First-principles data

1. the reaction CH3CH2OH* + F* → CH3CH2O* + HF* on Ru(0001): RPBE//rev-vdW-DF2 (remark: a lower minimum lies just before the saddle) activation barrier from the separately adsorbed reactants 0.15 eV
2. 2H-AlN, missing aluminum atom adjacent to hydrogen in an interstitial position, charge 0, Cs symmetry, local vibrational mode: the 2nd highest of 3, a bend or wag of H across its bond to N: PBEsol at r2SCAN's lattice (remark: the ground state's spin is unsure) harmonic wavenumber 929 cm-1
3. aqueous oxidation of the Si-Si bond of SiH2(OH)-SiH2CH3 (a cluster model of carbon-doped silicon) by peracetic acid, 1 M etchant, +3 explicit H2O, multi-step oxidation: ωB97M-V/SMD//B3LYP-D4 (remark: this method missed its lab check) electronic energy of the product complex relative to the separated reactants -601.8 kJ/mol
4. the gas-phase dissociative ionization e⁻ + ReI2 → ReI⁺ + I + 2 e⁻: B2GP-PLYP-D3(BJ)//ωB97X-D3(BJ) (remark: not checked against measurements) thermochemical threshold energy at 0 K 10.92 eV
5. gaseous SiF2(NMe2)⁺, singlet, cation of: (dimethylamido)difluorosilicon: ωB97X-D3(BJ) zero-point energy 2.475 eV
6. Al3Nb intermetallic [I4/mmm], random distribution of niobium vacancies, tetragonal D022, Nb-site defect fraction 48%, equivalent to 12.0 in every 100 lattice sites, static atoms, orientationally averaged: PBEsol + Kubo-Greenwood (remark: not checked against measurements; unreliable and perhaps mostly an artifact, as the method gives even the perfect crystal a sizable resistivity; the host has few or slow carriers, so it may be off severalfold; a cell changed shape, which a film might not allow) residual resistivity 171 μΩ cm, residual resistivity per defect concentration 14 μΩ cm per % of sites
7. gaseous IrOBr2⁺, cation of: dibromooxoiridium: ωB97M-V//ωB97X-D3(BJ) ground-state spin multiplicity 1
8. m-HfO2, vanadium replacing hafnium, defect charge of +1: HSE06 distance from V to O (the 4th nearest O) 1.94 Å, stretching force constant between V and O (the 4th nearest O) 3.4 eV/Å², distance from V to O (the 5th nearest O) 2.04 Å, stretching force constant between V and O (the 5th nearest O) -0.4 eV/Å², distance from V to O (the 6th nearest O) 2.38 Å, stretching force constant between V and O (the 6th nearest O) -4.6 eV/Å²
9. amorphous SiO2 surface bearing 4.1 OH groups per nm², reaction O-H* + MoF6 → O-MoF5* + HF at a full inhibitor layer of butylphosphonic acid (bound by BuPO3H2 + OH* → PC4H10O3* + H2O; 3.4 per nm²), less one molecule per cell,, A = 1.45 nm² per cell: rev-vdW-DF2//r2SCAN+rVV10 (remark: not checked against measurements; one patch of a glass that a learned potential made; the separated products may be too high; the slab has a lower form) reaction energy (from the separated reactants to the separated products) 0.21 eV
10. Ti [P63/mmc], diffusion of interstitial cobalt: PBEsol on r2SCAN geometries (remark: not checked against measurements; a lower path may be missing; activation energies built on it missed their lab check) migration barrier (along [001]) 0.08 eV, upper bound on the migration barrier (in all three dimensions) 0.11 eV
11. the gas-phase reaction GaCl(OiPr)2 → Ga(OiPr)2 + Cl: a collision-limit estimate on ωB97M(2)//PBE0-D3(BJ) (remark: not checked against measurements) log10 of an upper bound on the high-pressure rate constant in s⁻¹ (200 °C) -30.4, log10 of an upper bound on the high-pressure rate constant in s⁻¹ (300 °C) -22.2, log10 of an upper bound on the high-pressure rate constant in s⁻¹ (400 °C) -16.4
12. (110)Ge/GeO2 structure, Ge atom (bonded to 4 Ge at 2.45 to 2.46 Å; 6.9 Å into the Ge from the interface) in a stack: r2SCAN ΔSCF on HSE06 geometries (remark: atoms' shifts narrowly missed their lab check; one small model of the interface) core-level Ge 2p binding-energy shift (relative to the mean line inside the Ge) 0.00 eV
13. boron-doped wurtzite AlN (16.7% of cation sites) with dopants filling consecutive basal planes in turn, stress: 0, cell: Al40B8N48, polarization switching: homogeneous, path: via layered hexagonal: r2SCAN (remark: the same calculation in r2SCAN+rVV10 missed its lab check; real films switch at far lower fields) intrinsic coercive field from the path's steepest slope (forward) 38.2 MV/cm, intrinsic coercive field from the path's steepest slope (backward) 38.5 MV/cm
14. titanium nitride TiN [Fm-3m], Zn in solid solution, Δμi ≤ 0 and vacancy E_f ≥ 0 as the only bounds on the rich limits, no limits from other compounds: PBEsol on r2SCAN geometries (remark: not checked against measurements) equilibrium activation energy of diffusion as an interstitial, from its most stable site (Ti-rich) 7.40 eV, equilibrium activation energy of diffusion as an interstitial, from its most stable site (N-rich) 9.93 eV
15. the gas-phase dissociative ionization e⁻ + TiOI2 → TiI2 + O⁺ + 2 e⁻: B2GP-PLYP-D3(BJ)//ωB97X-D3(BJ) (remark: not checked against measurements) thermochemical threshold energy at 0 K 20.51 eV
16. free-standing (010) slab of nonpolar orthorhombic (Pbcn) ZrO2 with 5 cation layers, orientation given in the axes of a 5.0 × 5.6 × 5.2 Å cell, both faces clean: HSE06 on r2SCAN+rVV10 geometries (remark: not checked against measurements) energy of the crystal that it was cut from relative to the bulk monoclinic (P21/c) phase 112.1 meV per cation
17. Ge-doped monoclinic ZrO2 (P21/c) with 6.25% of cation sites substituted, lattice-matched to the polar phase's (001) plane under +1% biaxial strain, own minimum-energy orientation, cation disorder from a single Zr30Ge2O64 SQS: r2SCAN (remark: not checked against measurements) theoretical band gap (counting any defect levels) 4.2 eV
18. gas-phase protolysis IrCp(CO)2 + HI → IrI(CO)2 + CpH: ωB97M-V//ωB97X-D3(BJ) (remark: this method missed its lab check on activation energies) activation enthalpy at 298 K (from separated reactants, singlet path) 116.6 kJ/mol
19. CaAu5 [F-43m], r2SCAN structure: PBEsol + Boltzmann transport with a constant mean free path (remark: not checked against measurements) transverse orbital magnetoresistance Δρ/ρ (averaged over three axes, with field times mean free path at 100 T nm) 1.8 %, transverse orbital magnetoresistance Δρ/ρ (averaged over three axes, with field times mean free path at 1000 T nm) 43 %, longitudinal orbital magnetoresistance Δρ/ρ (averaged over three axes, with field times mean free path at 100 T nm) 1.2 %, longitudinal orbital magnetoresistance Δρ/ρ (averaged over three axes, with field times mean free path at 1000 T nm) 29 %
20. aqueous half-reaction [MoOF4(OH)]⁻ + H⁺ + e⁻ ⇌ [MoOF4(H2O)]⁻: LC-ωPBE-D3(BJ)/SMD//B3LYP-D4 with no outer waters (remark: the same calculation in ωB97M-V/SMD missed its lab check; the method's mean absolute error on like measurements is 0.44 V) standard reduction potential vs SHE 1.06 V
21. clean RuAl(110) slab, Zn atom (bonded to 2 C, and to 2 Al and 2 Ru of the surface) of intact adsorbed ZnEt2, adsorbed at a surface density of 1.00 × 10¹⁴ per cm²: PBEsol ΔSCF on r2SCAN+rVV10 geometries (remark: not checked against measurements; at best metastable, as a reacted form is lower) core-level Zn 2p3/2 binding-energy shift (relative to Zn bonded to 2 C in gaseous ZnEt2, after adding the adsorbate-free surface's work function) -2.09 eV
22. F-covered Si(100) at 16.9 F atoms/nm², starting from the clean p(2×2) buckled-dimer surface, reaction HF(g) → F(surface) + 1/2 H2(g), surface area of 1.18 nm² per cell: rev-vdW-DF2//r2SCAN+rVV10 (remark: r2SCAN+rVV10 missed its lab check on metals; a rebuilt layer, which a real surface needn't reach) mean reaction energy (from zero up to this coverage) -1.53 eV
23. yttrium aluminum nitride YAl3N4 [Cm], sodium in an interstitial position, atomically ordered alloy: HSE06 + a hydrogenic model with r2SCAN's band mass (remark: a lower state may be missing; the host's gap may be too narrow; this method missed its lab check) transition level above valence band (+1/0) 3.70 eV, transition level below conduction band (+1/0) 0.04 eV
24. SiH4 adsorbed at the bare (10-10) face of β-Si3N4, coverage 0.76 per nm², reacted: split into SiH3 (on N) and H (on Si), 1 Si-H bond opened: r2SCAN+rVV10 (remark: not checked against measurements; other products may be lower) reactive adsorption energy from the gas (negative if exothermic) -3.73 eV
25. InGaZnO4 with an amorphous structure, O atom (bonded to 1 In, 1 Ga and 1 Zn at 1.84 to 2.13 Å), quenched structure 8, no defects: r2SCAN with semicore states (remark: such values missed their lab check; a learned potential made the glass; the sign means little, as η is near 1) quadrupole coupling C_Q of ¹⁷O 3.49 MHz
26. asymmetric 48.9° grain boundary (1 -4 0)/(-10 -2 7) (Σ51) in fcc Al: r2SCAN excess volume per area 0.43 Å, shortest Al-Al distance 2.59 Å
27. Mo deposition on an Mo(110) substrate by thermal ALD with sequential exposures to MoOF4 and then SiH(CH3)3, doses: 10 Pa for 2 s then 100 Pa for 10 s, with 5 s purges: a mean-field microkinetic model on r2SCAN+rVV10//rev-vdW-DF2 (worse than guessing on published processes) (remark: this model missed its lab check; saturation is unsure, as dense layers rebuild the surface; self-limited growth, with solid C favoured; the cycles swing, perhaps falsely, and their mean is taken) net Mo growth per cycle (400 °C) 0.18 atoms/nm²
28. gaseous SeI3, name: selenium triiodide: binary-encounter-Bethe (BEB) theory on Hartree-Fock orbitals with an ωB97M-V threshold (remark: not checked against measurements) total electron-impact ionization cross section at 70 eV 19.1 Å², total electron-impact ionization cross section at 100 eV 17.4 Å², total electron-impact ionization cross section at 200 eV 12.5 Å², total electron-impact ionization cross section at 500 eV 6.83 Å², total electron-impact ionization cross section at 1000 eV 4.01 Å²
29. bare W(110), surface W atom (bonded to 10 W, and to 2 Si of the adsorbate; level with the adsorbate-free surface's top heavy atom) beside reacted Si2Cl6 (split into ClSi (on W), Cl2Si (on W) and 3 × Cl (on W)), coverage 0.88 per nm²: r2SCAN on r2SCAN+rVV10 geometries (remark: other products may be lower) Bader charge of W (ground state) -0.03 e, Bader charge of W (with the core hole, counting its charge) -0.75 e
30. N on O's site near the interface of amorphous Al2O3 on amorphous InGaZnO4, 0.2 Å into the amorphous InGaZnO4 from interface 1: TASK (remark: one site in one model; includes a wider rearrangement of the stack; the same calculation in HSE06 missed its lab check) transition level above valence band of amorphous InGaZnO4 (+4/+2) 1.05 eV, transition level above valence band of amorphous InGaZnO4 (+2/0) 1.11 eV, transition level above valence band of amorphous InGaZnO4 (+2/-1) 1.16 eV
31. sellaite (MgF2), zirconium replacing magnesium: r2SCAN with HSE06 band edges (remark: an unsure finite-size correction) zero phonon line (hole capture at charge +1) 5.26 eV, relaxation energy (hole capture at charge +1) 1.77 eV, mean phonon energy (hole capture at charge +1) 63 meV, lower bound on the Huang Rhys factor (hole capture at charge +1) 28.2, classical barrier to nonradiative capture (hole capture at charge +1) 1.72 eV, emission width at 300 K (hole capture at charge +1) 0.86 eV
32. O at the Σ11 (113)[1-10] STGB in fcc Rh, interstitial solute, areal density 1.19 nm⁻²: r2SCAN + Landauer transport (remark: this method missed its lab check on pure metals' clean boundaries; may not be converged) specific resistance added to the clean boundary's 0.046 fΩ m², specific resistance 0.240 fΩ m², mean electron reflection probability 36.2 %, Landauer conductance per area 1.508 ×10¹⁵ S/m²